DFT results

With DFT-r2SCAN, we obtain for BaTiTeO₆ (No. 149) a V/N of 15 Å³/atom.
Calculations on Al₂WO₆ (No. 162) with DFT-HSE06 yield a V/N of 9 Å³/atom.
Calculations on ZnIn₂SnP₄ (No. 121) with HSE06+D3 yield a V/N of 23 Å³/atom.
Calculations on SrLaCuS3 (Pnma) with DFT-HSE06 yield a V/N of 22 Å³/atom.
Calculations on MgAg₅Al₂ (No. 71) with DFT-r2SCAN yield a V/N of 18 Å³/atom.
Calculations on ZrFeAl (Cmcm) with DFT-r2SCAN yield a V/N of 16 Å³/atom.
With DFT-r2SCAN, we obtain for Ba₂Mg₃Si₄ (No. 12) a V/N of 24 Å³/atom.
With DFT-r2SCAN, we obtain for BaSb₂ (No. 11) a V/N of 36 Å³/atom.